Calculated properties

As1 Pd8 Si2 [C2/m] was studied in DFT-r2SCAN, where its bandwidth of hyperbolic dispersion equals 0.00 eV and its average interband ε₂ between 800 and 2500 nm equals 27.
the Nb-Sn compound NbSn5 [Pmma] was studied in DFT-r2SCAN, where its bandwidth of hyperbolic dispersion equals 0.00 eV and its average interband ε₂ between 800 and 2500 nm equals 46.